- H at the Σ7 (21-30)[0001] symmetric tilt grain boundary in hcp Ru, one solute atom per 0.61 nm²: RPBE (remark: only its sign in r2SCAN was checked against measurements; the host has moments that may be an artifact) Rice-Wang strengthening energy per solute atom (positive = strengthening, negative = embrittling), solute left at its as-cleaved site -0.52 eV
- Ag at the bcc Mo Σ11 (332)[1-10] symmetric tilt boundary, one solute per 0.93 nm² of boundary area: r²SCAN (remark: only its sign was checked against measurements) Rice-Wang change in work of separation per solute atom, solute at its most stable site on either fracture surface (negative if embrittling) -1.27 eV, ΔW_sep per unit area with the solute on its preferred fracture surface, at the most stable site -0.22 J/m2
- Cl at the Cu Σ11 (332) symmetric tilt GB with [1-10] tilt axis (fcc), one solute per 1.20 nm² of boundary area: r²SCAN (remark: only its sign was checked against measurements) Rice-Wang change in work of separation per solute atom, solute at its most stable site on either fracture surface (negative if embrittling) -3.16 eV, ΔW_sep per unit area with the solute on its preferred fracture surface, at the most stable site -0.42 J/m2
- Ru impurity at the Σ5 (310)[001] symmetric tilt grain boundary in face-centered cubic Rh, one solute per 0.91 nm² of boundary area: r²SCAN (remark: only its sign was checked against measurements) Rice-Wang change in work of separation per solute atom, solute at its most stable site on either fracture surface (negative if embrittling) 0.00 eV, ΔW_sep per unit area with the solute on its preferred fracture surface, at the most stable site 0.00 J/m2
- P substituting for Si at the (011) twin boundary in C54 TiSi2, one solute atom per 1.13 nm², with a the shortest axis and c the longest: GGA-PBEsol (remark: not checked against measurements; the fracture surfaces are metastable) Rice-Wang strengthening energy per solute atom (positive = strengthening, negative = embrittling), solute left at its as-cleaved site -0.40 eV